Simulation summary

lead monoxide (Ibam, orthorhombic), ion: O, by: vacancy, directions: 1 by a learned potential (on structures that it relaxed and DFT didn't) → diffusion barrier of oxygen vacancies along the easiest route, computed with a machine-learning force field (MLFF) 0.13 eV